Computed values

Q: What does DFT (PBE) give for TiMoSi4 (titanium molybdenum silicide) (space group Amm2)?
A: The volume is 14.3 A^3/atom.

Q: What does RPBE give for intermetallic CoAg (space group R-3m) (ISPIN = 1)?
A: The volume is 14.7 A^3/atom.

Task: estimate the MACE-MPA-0 (machine-learned potential) result for SnPb3C4 (tin lead carbide) (space group P3m1).
Answer: volume 18.3 A^3/atom

Q: What does DFT (PBE) give for intermetallic Ag2Al3 (space group P-3m1) (ε_[0001] = -4.5%, uniaxial)?
A: The volume is 17.8 A^3/atom.